Computed values

RhTi2 (#139) by PBEsol+DMFT → maximum PM-phase persistent d-shell moment 0.000 μ_B, largest instantaneous d-electron local moment 1.624 μ_B, quasiparticle mass renormalization 1.148
SrMgLa2 (Pmm2), on the lattice of CaMgLa2 by MS0 → DOS within ~0.2 eV of EF 1.009 states/eV per atom, mean carrier speed at the Fermi energy 2.979 10⁵ m/s
Ti2AgNiAl2 (P-6m2) by SevenNet-l3i5 (machine-learned potential) → B0 120 GPa
C2SSe2Ta4Te (#8) by HSE06+D3(BJ) → volume per atom 16.5 Å³/atom
Hg2S5Sn2Zn (#160) by HISS+SOC → calculated band-gap energy 0.76 eV
CaPPt (#109) by GGA-PBEsol → E_f -1.16 eV atom⁻¹
D03 AlCu3, +2% [001] uniaxial strain by GGA-PBEsol → min. optical phonon freq. at Γ (imag. as negative) 158.8 1/cm
Ag2Br3IK6 (#5) by PET-MAD-S 1.6 (machine-learned potential) → min. optical phonon freq. at Γ (imag. as negative) 31.98 1/cm